| compound | space group | system | functional | remark | result |
|---|---|---|---|---|---|
| Ca3Zn2Si4 | C2/m | (110) surface, 7.7 Å film | HSE06 | - | calculated electronic band gap 0.0 eV |
| Ga2Te5 | Cmc2_1, #36 | - | BEEF-vdW | doubtful: it includes the strain energy of another functional's geometry | formation energy from the elements -0.2 eV per atom |
| Fe2Nb2O7 | C2/m, #12 | - | r2SCAN+rVV10 | - | calculated electronic band gap 0.5 eV |
| Cs2Se(010) surface | Fdd2, #43 | 4.8 Å film | HISS | - | valence band maximum below the vacuum level 3.3 eV |
| CoNi2 | P-3m1 | (0001) surface, 18.0 Å film | rVV10 | - | electronic density of states near the Fermi level (within about 0.2 eV) 1.239 states/eV per atom; spin polarisation in the vicinity of the Fermi level -74.21 %; largest atomic spin magnetic moment 1.697 μB |
| Al5As3Sb2 | Cm | Sn substituting for Sb (site 1 of 2), 1 in 6 | vdW-DF-C09 | - | calculated largest gap near EF 0.611 eV; calculated HOMO-LUMO energy gap ΔEHL 0.000 eV |
| SrCaIr2Si2 | P4mm, #99 | - | r2SCAN | - | electronic density of states near the Fermi level (within about 0.4 eV) 0.443 states/eV per atom |
| CoAlSi | F-43m, #216 | Co-site Cu, 1 in 8 | LDA | - | electronic density of states near the Fermi level (within about 0.4 eV) 0.564 states/eV per atom |
| Heusler TiCu2Al | - | Ti-site Fe, 1 in 8 | AM05 | doubtful: it includes the strain energy of another functional's geometry | substitutional energy 1.5 eV |
| Zr2TaSi2 | P4/mbm, #127 | Si-site Bi, 25% Bi | AM05 | doubtful: the average over energy may be far from the value at the Fermi level itself, and can even change the other way | electronic density of states near the Fermi level (within about 0.4 eV) 0.443 states/eV per atom |
| ordered Mg0.5Hg0.5S(11-20) surface | R-3m, #166 | 7.9 Å film | HSE06 | - | average distance from each atom to its closest neighbor 2.362 Å; slab thickness between the outermost nuclei 7.057 Å; minimum atomic pair distance r_min 2.327 Å |
| ordered Hg0.6Zn0.4Te(100) surface | Imm2, #44 | 8.9 Å film | HSE06 | - | surface energy γ 0.2 J/m^2 |
| CaV2O5 | Pmmn, #59 | vanadium-site Mn, 1 in 8 | HSE06 | doubtful | calculated largest gap near EF 2.244 eV |
| Y2IrGa3 | P63/mmc | - | MACE-MPA-0 (machine-learned potential) | - | elastic tensor component C44 64.05 GPa; νH 0.287; vL (polycrystal) 4.510 km s⁻¹; isotropic aggregate VS 2.463 km s⁻¹; θD from elastic constants 308.5 K |
| PtPd3Te8 | P-3m1, #164 | Pd-site Fe (site 2 of 2), 1 in 9 | PBEsol | - | electronic density of states near the Fermi level (within about 0.4 eV) 0.480 states/eV per atom |
| AsPN2F4 | Cm, #8 | - | rVV10 | - | bulk modulus B 17 GPa |
| BaScCuSe3(010) surface | P2_1/m, #11 | 8.0 Å film | TM | - | electron affinity 3.0 eV |
| NbIr5Ga4(110) surface | P4/mmm, #123 | 6.2 Å film | r2SCAN | - | surface energy γ 2.0 J/m^2 |
| NiAl2B2 | P4/mbm | - | HSE12+SOC | - | electronic density of states near the Fermi level (within about 0.4 eV) 0.179 states/eV per atom |
| half-Heusler NbCoGe(110) surface | - | 10.0 Å film | r2SCAN | doubtful: the gap is so narrow that the bands may be crossed or inverted | calculated electronic band gap 0.1 eV |
| Ti6PdSb | Pm-3, #200 | - | LDA | - | formation energy from the elements -0.4 eV per atom |
| MgHf3Pd4 | P4/mmm, #123 | neutral Mg vacancy, 32-atom cell | MGGAC | - | electronic density of states near the Fermi level (within about 0.4 eV) 0.768 states/eV per atom |
| TaVWMo | Cmmm, #65 | - | r2SCAN | - | mean atomic volume 16 Å3/atom |
| Pd3Au2In2 | R-3m, #166 | neutral In vacancy, 28-atom cell | r2SCAN-L | - | electronic density of states near the Fermi level (within about 0.4 eV) 0.387 states/eV per atom |